DFT results

* cubic Y2O3 (Ia-3), O-site Cl (Cl_O), charge -1, spin 1, about C1 symmetry, nucleus: Y with 5 O at 2.17 to 2.38 Å and 1 Cl at 2.64 Å, 3.96 Å from the atom with the most spin: DFT-HSE06 (remark: hardly checked against measurements for such a metal; the orbital term is left out, and may be large; the isotropic part lacks core polarization) ⁸⁹Y principal hyperfine coupling constant (smallest in magnitude) -34.2 MHz, intermediate-magnitude principal component of A(⁸⁹Y) -34.5 MHz, ⁸⁹Y principal hyperfine coupling constant (largest in magnitude) -40.0 MHz